When CrTeI (space group R3m) is calculated with HSE06, the calculated smallest direct gap is 2.08 eV.